Simulation summary

C₂₈H₂₀F₄N₆ (space group P2₁/m, No. 11) (under an applied pressure of 3 GPa) was studied in r2SCAN+D3(BJ) (remark: doubtful: the cell isn't fully relaxed; without LO-TO splitting), where its highest phonon wavenumber at q = 0 (without LO–TO splitting) equals 3495 cm-1.

Within PET-OMat-S (machine-learned potential), La2Ni3MnGa4 (space group P-4m2) (remark: without LO-TO splitting) is found to have a highest phonon wavenumber at q = 0 (without LO–TO splitting) of 232 cm-1.

Within DFT-LDA, carbon diselenide (space group P4₂/mnm, No. 136) (under an applied pressure of 1 GPa) (remark: without LO-TO splitting) is found to have a highest phonon wavenumber at q = 0 (without LO–TO splitting) of 1300 cm-1.

Within PET-MAD-S 1.6+D3(BJ) (machine-learned potential), C₇H₁₀N₂O₂ (space group P-1, No. 2) (remark: without LO-TO splitting) is found to have a highest phonon wavenumber at q = 0 (without LO–TO splitting) of 3302 cm-1.

Br1 F1 Na1 (space group I4/mmm, No. 139) was studied in SevenNet-0 (machine-learned potential) (remark: without LO-TO splitting), where its highest phonon wavenumber at q = 0 (without LO–TO splitting) equals 324 cm-1.

La3 N3 P2 Zn2 (space group I4/mmm, No. 139) was studied in MACE-MPA-0 (machine-learned potential) (remark: without LO-TO splitting), where its highest phonon wavenumber at q = 0 (without LO–TO splitting) equals 755 cm-1.

Sb2S2Se (space group R3m) was studied in rev-vdW-DF2 (remark: without LO-TO splitting), where its highest phonon wavenumber at q = 0 (without LO–TO splitting) equals 259 cm-1.

Within SevenNet-l3i5 (machine-learned potential), Co1 Fe4 Pt3 (space group C2/m, No. 12) (remark: without LO-TO splitting) is found to have a highest phonon wavenumber at q = 0 (without LO–TO splitting) of 335 cm-1.